First-principles data

Within r2SCAN, a nanosheet of Mn2TaS6 is found to have a workfunction of 5.4 eV. Within LDA, a (0001) film of Ag3Sn (about 7 Å thick) is found to have a workfunction of 4.8 eV. Within HSE06, a slab cut parallel to the (010) plane of SnAg2Ba2 (about 13 Å thick, orientation given in the ordered crystal's axes, with copper in place of the outermost silver) (remark: doubtful: this k-mesh is coarse for a metal) is found to have a workfunction of 2.8 eV. Within PBEsol, the (101) surface of MoSi2-type AlAu2 in I4/mmm (12.4 Å thick film) is found to have a workfunction of 4.8 eV. Within r2SCAN+SOC, the (11-20) surface of VTi2WC4 in R3m (4.5 Å thick film) is found to have a workfunction of 4.2 eV. The (100) surface of Rh3W in Pmmn (10.8 Å thick film) was studied in HISS, where its workfunction equals 5.1 eV. The (100) surface of WVTi in P4/nmm (9.3 Å thick film) was studied in r2SCAN, where its workfunction equals 3.8 eV. Within LDA, the (110) surface of RhAl4Ge in I41/amd (8.4 Å film) is found to have a workfunction of 4.5 eV. Within r2SCAN, the (311) surface of Au in Im-3m (3.4 Å film) (remark: doubtful) is found to have a workfunction of 5.2 eV. When Au (Fm-3m) is measured, the work function is 5.31 eV (photoelectric). Within r2SCAN+rVV10, the (001) surface of TiCoP in Pnma (6.8 Å film) is found to have a workfunction of 3.9 eV. Within PBEsol, a slab cut parallel to the (100) plane of AlIr4 (~9 Å thick ({310} of the parent cubic lattice), outermost Ir replaced by Cu) is found to have a workfunction of 4.8 eV. Within r2SCAN, the (001) surface of PtSn2 in P21/c (12.0 Å film) is found to have a workfunction of 4.4 eV. The (110) surface of Au5Ta in P4/mmm (6.2 Å thick film) was studied in HSE06, where its workfunction equals 4.6 eV. Within WC, the (100) surface of Pd2HfSi2 in I4/mmm (5.8 Å thick film) is found to have a workfunction of 4.6 eV. Within vdW-DF-cx, the (11-20) surface of Cu3NiCo2 in P3m1 (4.9 Å thick film) is found to have a workfunction of 4.3 eV. Within r2SCAN, the (10-11) surface of Ga6Hf10C in P-31m (8.7 Å thick film) is found to have a workfunction of 3.6 eV.